formula  space group  theory  result
RhPdGa2  P4/mmm  DFT (r2SCAN)  wavelength at the reflectance minimum 500 nm; reflectivity at the dip 42 %
Ba2Pd6BiTe  C2/m  r2SCAN+rVV10  volume per atom 24.1 Å^3/atom
Y5Ir2Au  I4/mcm  DFT (r2SCAN)  free-carrier plasma energy without interband screening 2.21 eV; lowest principal unscreened plasma frequency 1.83 eV; lowest bulk plasmon energy 12.50 eV; plasmonic quality factor −ε1/ε2 at 633 nm 0.17; solar absorptance αs (opaque) 41 %; visible light transmittance of a 10 nm film 26 %
Cu5Mn2O2(PO4)4  C2  r2SCAN+U  oxygen 2p occupation number per atom 5.1; occupied O 2p band centre relative to the VBM -3.79 eV
LaY5P6  C2/m  DFT (r2SCAN)  principal EFG component Vzz at the La site 0.14 ×10²¹ V/m²; ηQ(La) 0.66; absolute value of the nuclear quadrupole coupling constant of lanthanum 0.678 MHz; max. NQR freq. (La) 0.139 MHz
SrCu4Au8  I4/mmm  DFT (r2SCAN)  volume per atom 17.0 Å^3/atom
La3Mg7Sn4  C2/m  DFT (r2SCAN)  free-carrier plasma energy without interband screening 1.93 eV; lowest principal unscreened plasma frequency 1.73 eV; lowest bulk plasmon energy 12.28 eV; solar absorptance αs (opaque) 45 %; visible light transmittance of a 10 nm film 22 %; width of the hyperbolic frequency range 0.00 eV
Nb2VSb  P4_2/mmc  DFT (r2SCAN)  avg. Bader vol. (Nb) 16.5 Å^3; avg. Bader vol. (V) 13.5 Å^3; avg. Bader vol. (Sb) 23.4 Å^3
CsCu2Br3  Cmcm  r2SCAN+rVV10  bandgap pressure coefficient αP 43.9 meV/GPa; calculated slope of Eg versus the natural logarithm of volume -0.87 eV; calculated derivative of the smallest direct gap with respect to ln V -0.87 eV; B 19.8 GPa
CmIr2  Fd-3m  DFT (r2SCAN)  density of states at the Fermi level 0.45 per eV per atom
LaIrAl6  P4/mmm  DFT (r2SCAN)  C11 178 GPa; C12 52.3 GPa; C13 62.3 GPa; C33 162 GPa; C44 59.3 GPa; C66 52.0 GPa
Ca4Cu5Si3  Cm  DFT (r2SCAN)  bare plasma frequency ωpl 2.60 eV; root-mean-square Fermi velocity 3.95 ×10⁵ m/s; λ × ρ0 36.2 ×10⁻¹⁶ Ω m²; minimum plasma frequency 1.72 eV; maximum plasma frequency 3.34 eV; resistivity–mean free path product along the best axis 22.4 ×10⁻¹⁶ Ω m²
KLiTeI6  P312  r2SCAN with spin–orbit coupling  SOC-induced valence-band spin splitting 110 meV; conduction band spin-splitting energy 270 meV
La5AgPb3  P63/mcm  DFT (r2SCAN)  saturation magnetic polarisation Js 0.079 T; spin polarization of the density of states at the Fermi level 85 %
Rb3Cr2NpSe6  C2/m  r2SCAN+rVV10  hole effective mass at 8 degrees from the direction perpendicular to the bc plane 3.6 m_e; hole effective mass along the b axis 5.3 m_e; hole band mass in a direction inclined at 8° to [001] 5.5 m_e
Y6NiTe5  C2/m  r2SCAN+rVV10  C44 41.6 GPa; C55 43.2 GPa; C66 35.4 GPa; C15 -9.5 GPa; C25 10.6 GPa; C35 0.0 GPa
Rb2Cu3MgF12  R-3m  DFT (r2SCAN)  formation energy per atom -2.44 eV atom⁻¹
C19H21NO3  P1  r2SCAN+rVV10  electron density-of-states effective mass 7.5 m_e; NC (300 K) 5.2e+20 per cm³; energy separation between the two lowest conduction bands 0.16 eV; hole effective mass mh* 15 m_e; mh* (DOS) 9.0 m_e; valence band effective density of states Nv at 300 K 6.7e+20 per cm³
Nb2Co2Au  P4/mbm  DFT (r2SCAN)  total DOS at the Fermi energy calculated with SOC 0.59 per eV per atom
Zn2GaO2N  Cmc2_1  DFT (r2SCAN)  energy above hull (E_hull) 18 meV atom⁻¹; cohesive energy Ec 4.01 eV atom⁻¹; density 5.83 g/cm³
La3Mg  Pm-3m  DFT (r2SCAN)  orbital-resolved DOS at EF for La 5d (eV⁻¹ per La atom) 1.21; orbital-resolved DOS at EF for La 4f (eV⁻¹ per La atom) 0.10
Bi6ScNb3O18  P1  DFT (r2SCAN)  bismuth 6s occupation number per atom 1.8; occupied Bi 6s band centre relative to the VBM -7.89 eV; bismuth 6p occupation number per atom 1.3; occupied Bi 6p band centre relative to the VBM -3.37 eV; scandium 3d occupation number per atom 1.2; occupied Sc 3d band centre relative to the VBM -2.64 eV
TaPt3Al2  P4/mmm  DFT (r2SCAN)  reflectance at 450 nm 45 %; reflectance at 550 nm 49 %; reflectance at 633 nm 53 %; reflectance at 650 nm 55 %
Sc6C2Sb3  I4/mmm  DFT (r2SCAN)  mean ε2 over 800–2500 nm (interband only, no Drude term) 13
Gd2HfO5  Pnma  DFT (r2SCAN)  calculated smallest valence-to-conduction band separation at the same k-point 4.38 eV; calculated E_gap with SO coupling 4.32 eV
SrAu2Ga  Pnma  DFT (r2SCAN)  ε′(633 nm) -3.8; absorptive part ε2 of the complex permittivity for 633 nm light 15
CsMnCl3·2H2O  Pcca  r2SCAN+U  bulk modulus B0 19 GPa
SrAuCrTe3  P2_1/m  r2SCAN+rVV10  C46 -2.6 GPa
TiMnCo2Ir2Al2  P-4m2  DFT (r2SCAN)  calculated E_gap with SO coupling 0.00 eV
Pu2Pt4GaSi3  P-4m2  DFT (r2SCAN)  density of states at the Fermi level 0.70 per eV per atom
La2GeS5  Pbam  DFT (r2SCAN)  reflectance at 450 nm 29 %; reflectance at 550 nm 27 %; reflectance at 633 nm 28 %; reflectance at 650 nm 29 %
Na2AcAlH8  P2/m  r2SCAN shifted to the HSE06 gap  calculated blueshift of the absorption onset from the bandgap 1.43 eV; optical absorption edge at 10 μm⁻¹ (direct transitions only) 4.35 eV; 589 nm absorption coefficient due to k-conserving transitions 0.00 per μm; theoretical maximum power conversion efficiency of a 0.5 μm thick solar cell from direct absorption 4.5 %